Calculated properties

| formula | system | theory | remark | E_seg at the most stable site (reference: most stable site in bulk W, negative = bound) [eV] |
|---|---|---|---|---|
| Ti at the Σ5 (210)[001] symmetric tilt boundary in body-centred cubic W | segregant areal density 1.11 nm^-2 | r2SCAN | this method missed its lab check | -0.09 |